| Formula | System | Functional | Average DOS within approximately ±0.2 eV of the Fermi level [states/eV per atom] |
|---|---|---|---|
| Y3Rh2Sn | (101)-oriented film, thickness ≈ 10 Å, indices referred to the ordered cell, Co substituted for the outermost Rh | HSE | 0.372 |